Simulation summary

When monoclinic Ag7Te2Se2 [Cm] is calculated with r²SCAN, the cell volume per atom is 24.1 Å3/atom.
When rhombohedral zinc nickel iron oxide ZnNiFe4O8 [R3m] is calculated with r2SCAN+U, the cell volume per atom is 10.6 Å3/atom.
When TaFePt6 [P4/mmm] is calculated with r²SCAN, the cell volume per atom is 15.2 Å3/atom.
When monoclinic Sr3Ge2Si2 [C2/m] is calculated with r²SCAN, the cell volume per atom is 26.7 Å3/atom.
We ran r2SCAN+U on trigonal thallium molybdenum fluoride Tl2MoF6 [P-3m1] and found that its cell volume per atom is 16.7 Å3/atom.
We ran r2SCAN+rVV10 on monoclinic sodium neodymium actinium selenide Na3NdAc2Se6 [C2/m] and found that its cell volume per atom is 29.0 Å3/atom.
We ran r²SCAN on tetragonal Mg-Pt-Ga compound MgPtGa5 [P4/mmm] and found that its cell volume per atom is 17.6 Å3/atom.
When hexagonal Ca-Ni-In compound CaNi3In2 [P6/mmm] is calculated with r²SCAN, the cell volume per atom is 17.6 Å3/atom.